At the transition-state theory on rev-vdW-DF2//r²SCAN+rVV10 level, the reaction [C2H3O2]* + MoF6 → F* + [C2H3O2]MoF5 at a full inhibitor layer of acetic acid (bound by AcOH + OH* → C2H3O2* + H2O; 3.4 per nm²) on a-SiO<sub>2</sub> slab with 4.1 surface OH per nm² (1.45 nm² surface unit cell, gas-phase pressure of 10 Pa) (remark: not checked against measurements; an unconfirmed saddle; one patch of a glass that a learned potential made; the slab has a lower form; with estimated vibrations) shows an activation energy of the reaction from the adsorbed state, from the local Arrhenius slope at 400 °C of 1.36 eV, a log10[k(400 °C)/s⁻¹] for the adsorbed precursor state reacting of 3.1, a log10 of the reverse rate constant in s⁻¹ at 400 °C of 0.3 and a log10 of the reactive sticking coefficient at 400 °C of -14.2.